First-principles data

Formula  System  Method  Remark  Result
H-terminated Si(100)-(2×1) with one H per dimer atom  reaction Si-H* + SiHCl3 → Si-SiHCl2* + HCl (ligand exchange on a hydrogen-ended surface), in-plane supercell area 1.18 nm²  HSE06-D3(BJ)//r²SCAN+rVV10  not checked against measurements  adsorption energy before reaction (negative if bound) -0.42 eV; reaction energy (from the separated reactants to the separated products) 0.33 eV; reaction energy (from the separated reactants to the adsorbed products, before desorption) 0.15 eV; desorption energy of the gaseous product 0.18 eV
hydroxylated α-cristobalite SiO2(101) (4.9 OH/nm², single silanols)  etch step (*O)3Si(OH) + H3PO4(g) → (*O)2Si(OH)(OPO(OH)2) + *OH (H3PO4 breaking the Si-O back bond), A_cell = 1.63 nm²  rev-vdW-DF2//r²SCAN+rVV10  not checked against measurements  adsorption energy before reaction (negative if bound) -1.24 eV; reaction energy (from the separated reactants to the product) 0.08 eV; reaction energy (from the separated reactants to the product, at the best site found) -0.71 eV
beta-ZrF4 (100)  ligand transfer F* + Al(CH3)3 → CH3* + AlF(CH3)2, which hands CH3 to a top Zr atom (originally bonded to 6 F), 1.54 nm² slab cell  ωB97M-V//r²SCAN+rVV10  not checked against measurements  adsorption energy before reaction (negative if bound) -1.33 eV; reaction energy (from the separated reactants to the separated products) 0.24 eV; reaction energy (from the separated reactants to the adsorbed products, before desorption) -1.67 eV; desorption energy of the gaseous product 1.92 eV
H-terminated Si0.5Ge0.5(100)-(2×1) surface with one H per dimer atom  etch step (*Ge)2(*SiH)GeH + HF(g) → (*Ge)(*SiH)GeHF + *GeH (HF breaking the Ge-Ge back bond), 1.22 nm² slab cell  RPBE//r²SCAN+rVV10  not checked against measurements; one random arrangement of the alloy  adsorption energy before reaction (negative if bound) 0.05 eV; reaction energy (from the separated reactants to the product) 0.60 eV